DFT results

Within HSE, S hopping between interstitial positions in CuAu-I ordered GaInAs2 (space group P-4m2, tetragonal) (an ordered alloy, path: the lowest for long-range travel within one plane, charge 0) (remark: a rival form or path lies close; not checked against measurements) is found to have a pressure derivative of the migration barrier, dE_m/dP of 2.7 Å3, a strain derivative of the migration barrier for biaxial strain in the (001) plane (tensile positive) of -69 meV/%, a (∂E_m/∂ε)_min over orientations, uniaxial stress along [100] in the tetragonal setting, tension positive of -80 meV/% and a largest (most positive) strain coefficient of the migration barrier over all orientations, uniaxial tension along tetragonal [100] of 12 meV/%. Within GGA-PBEsol, Ni hopping between interstitial positions in anatase TiO2 (space group I41/amd, tetragonal) (path: the lowest for long-range travel, charge +2) (remark: a rival form or path lies close; not checked against measurements) is found to have a pressure derivative of the migration barrier, dE_m/dP of 1.4 Å3. Within GGA-PBEsol, diffusion of Ta-site W via Ta vacancies in rocksalt TaC (path: the lowest for long-range travel) (remark: a rival form or path lies close; not checked against measurements) is found to have a pressure derivative of the migration barrier, dE_m/dP of 7.3 Å3, a lowest slope of migration energy vs. tensile biaxial strain in the (001) plane among hop orientations of -470 meV/%, a strain derivative of the migration barrier for biaxial strain in the (001) plane (tensile positive), maximum over orientations of -155 meV/%, a lowest (signed) strain coefficient of the migration energy among orientations, under uniaxial tension along [100] of -202 meV/% and a maximum strain derivative of the migration barrier over orientations, uniaxial stress along [100] (tensile strain positive) of 69 meV/%. Within GGA-PBEsol, diffusion of O-site S via O vacancies in theta-Al2O3 (path: the lowest for long-range travel along one line, charge +2) (remark: a rival form or path lies close; not checked against measurements) is found to have a pressure derivative of the migration barrier, dE_m/dP of -4.9 Å3, a strain derivative of the migration barrier for biaxial strain in the (001) plane (tensile positive) of 183 meV/% and a dE_m/dε (uniaxial stress ∥ [100], tensile ε > 0) of 213 meV/%. Fe migration by the interstitial mechanism in BN (space group F-43m) (path: the lowest for long-range travel, charge 0) was studied in r²SCAN (remark: a rival form or path lies close; not checked against measurements), where its pressure derivative of the migration barrier, dE_m/dP equals 1.1 Å3, its lowest slope of migration energy vs. tensile biaxial strain in the (001) plane among hop orientations equals -101 meV/%, its strain derivative of the migration barrier for biaxial strain in the (001) plane (tensile positive), maximum over orientations equals 31 meV/%, its lowest (signed) strain coefficient of the migration energy among orientations, under uniaxial tension along [110] equals -225 meV/% and its maximum strain derivative of the migration barrier over orientations, uniaxial stress along [110] (tensile strain positive) equals 124 meV/%. Within r²SCAN, diffusion of Si-site P via Si vacancies in 3C-SiC (path: the lowest for long-range travel, charge 0) (remark: a rival form or path lies close; not checked against measurements) is found to have a pressure derivative of the migration barrier, dE_m/dP of 9.3 Å3, a lowest slope of migration energy vs. tensile biaxial strain in the (001) plane among hop orientations of -267 meV/%, a strain derivative of the migration barrier for biaxial strain in the (001) plane (tensile positive), maximum over orientations of 1 meV/%, a lowest (signed) strain coefficient of the migration energy among orientations, under uniaxial tension along [110] of -142 meV/% and a maximum strain derivative of the migration barrier over orientations, uniaxial stress along [110] (tensile strain positive) of 60 meV/%. Co migration by the interstitial mechanism in MgO (space group Fm-3m) (path: the lowest for long-range travel, charge +1) was studied in GGA-PBEsol (remark: a rival form or path lies close; not checked against measurements), where its pressure derivative of the migration barrier, dE_m/dP equals 0.5 Å3. Within r²SCAN, Be hopping between interstitial positions in zincblende GaAs (path: the lowest for long-range travel, charge +2) (remark: this method missed its lab check) is found to have a pressure derivative of the migration barrier, dE_m/dP of -0.7 Å3, a lowest slope of migration energy vs. tensile biaxial strain in the (001) plane among hop orientations of -3 meV/%, a strain derivative of the migration barrier for biaxial strain in the (001) plane (tensile positive), maximum over orientations of 7 meV/%, a lowest (signed) strain coefficient of the migration energy among orientations, under uniaxial tension along [110] of -18 meV/% and a maximum strain derivative of the migration barrier over orientations, uniaxial stress along [110] (tensile strain positive) of 17 meV/%. Ca hopping between interstitial positions in rhombohedral perovskite AlLaO3 (path: the lowest for long-range travel along one line, charge +2) was studied in r²SCAN (remark: rough, as the host's stress is far from linear; a rival form or path lies close; an unconfirmed saddle; not checked against measurements), where its pressure derivative of the migration barrier, dE_m/dP equals 3.4 Å3, its strain derivative of the migration barrier for biaxial strain in the (001) plane (tensile positive) equals -260 meV/%, its lowest (signed) strain coefficient of the migration energy among orientations, under uniaxial tension along [100] equals -279 meV/% and its maximum strain derivative of the migration barrier over orientations, uniaxial stress along [100] (tensile strain positive) equals 83 meV/%. In hopping between interstitial positions in cubic CaF2 (path: the lowest for long-range travel, charge +1) was studied in r²SCAN (remark: depends on the cell's size; a rival form or path lies close; not checked against measurements), where its pressure derivative of the migration barrier, dE_m/dP equals -0.4 Å3, its lowest slope of migration energy vs. tensile biaxial strain in the (001) plane among hop orientations equals -44 meV/%, its strain derivative of the migration barrier for biaxial strain in the (001) plane (tensile positive), maximum over orientations equals 29 meV/%, its lowest (signed) strain coefficient of the migration energy among orientations, under uniaxial tension along [110] equals -123 meV/% and its maximum strain derivative of the migration barrier over orientations, uniaxial stress along [110] (tensile strain positive) equals 100 meV/%. Sn migration by the vacancy mechanism in Ni (space group Fm-3m) (path: the lowest for long-range travel, on Ni's site, paired with a vacancy of Ni) was studied in GGA-PBEsol (remark: the same calculation in RPBE missed its lab check), where its pressure derivative of the migration barrier, dE_m/dP equals 1.8 Å3, its lowest slope of migration energy vs. tensile biaxial strain in the (111) plane among hop orientations equals -45 meV/%, its strain derivative of the migration barrier for biaxial strain in the (111) plane (tensile positive), maximum over orientations equals -25 meV/%, its lowest (signed) strain coefficient of the migration energy among orientations, under uniaxial tension along [100] equals -93 meV/% and its maximum strain derivative of the migration barrier over orientations, uniaxial stress along [100] (tensile strain positive) equals 49 meV/%. Within GGA-PBEsol, P hopping between interstitial positions in cubic Y2O3 (space group Ia-3, cubic) (path: the lowest for long-range travel, charge -1) (remark: a rival form or path lies close; not checked against measurements) is found to have a pressure derivative of the migration barrier, dE_m/dP of 3.8 Å3, a lowest slope of migration energy vs. tensile biaxial strain in the (001) plane among hop orientations of -118 meV/%, a strain derivative of the migration barrier for biaxial strain in the (001) plane (tensile positive), maximum over orientations of 12 meV/%, a lowest (signed) strain coefficient of the migration energy among orientations, under uniaxial tension along [110] of -107 meV/% and a maximum strain derivative of the migration barrier over orientations, uniaxial stress along [110] (tensile strain positive) of 72 meV/%.